## Pt5Au in P4/mmm, (110) surface plane, 9.9 Å slab
EAM (force field) results
surface energy: 1.39 J/m2

## CmAs in Fm-3m, (001) surface plane, 5.8 Å slab
r2SCAN results
density of states within about 0.2 eV of the Fermi level: 0.082 states/eV per atom
spin polarisation near the Fermi level: 87.12 %
largest spin moment on one atom: 6.593 μB

## Ti2Pd3 in C2/m, Cd substituting for Ti, 1 in 12
PBEsol results
substitution energy: 0.56 eV

## CdZn5Te6 in R3, neutral tellurium-site vacancy (V_Te) (site 1 of 4), 24-atom cell, μ_i = μ_i(pure element)
r2SCAN-L results
remark: doubtful: it includes the strain energy of another functional's geometry
formation energy: 2.70 eV

## Ca3Ag2Ge4 in C2/m
BEEF-vdW results
remark: doubtful: it includes the strain energy of another functional's geometry
formation energy: -0.40 eV/atom

## MgScGa in P-62m, (10-10) surface plane, 6.0 Å slab
PBEsol results
surface energy: 1.48 J/m2

## K2MnGeF6 in R-3
r2SCAN results
computed band gap: 2.73 eV

## PtPd14Bi in Amm2, neutral palladium-site vacancy (V_Pd) (site 6 of 7), 32-atom cell, μ_i = μ_i(pure element)
MACE-MPA-0 (machine-learned potential) results
formation energy: 0.74 eV

## Rh3Pt12Cu in P4/mmm
PET-OMat-S (machine-learned potential) results
bulk modulus: 230 GPa

## Ba4Ca8AlPb3 in Cm
r2SCAN+rVV10 results
density of states within about 0.4 eV of the Fermi level: 0.644 states/eV per atom

## SbAsS3 in Pnma, Se substituting for S (2-fold site), 1 in 24
HSE03+SOC results
computed widest gap near the Fermi level: 1.740 eV
computed gap between filled and empty levels: 1.740 eV
experiment: SbAsS3 (amorphous): optical gap 1.93 eV (film, 298 K, indirect allowed Tauc fit, as-prepared, optical transmission)

## Ga6PAs2Sb3 in P1, silicon incorporated on the antimony sublattice (Si_Sb) (site 3 of 3), on 1 of 6 sublattice sites
r2SCAN results
substitution energy: 0.63 eV